DFT results

formula  symmetry  system  method  remark  E(+2/0) - E<sub>VBM</sub> [eV]  E<sub>CBM</sub> - E(+2/0) [eV]
MgZnSe<sub>2</sub>  No. 115  silicon substituting for magnesium (SiMg), an ordered alloy  r2SCAN+rVV10 with HSE06 band edges  the host's gap may be too narrow  1.97  0.98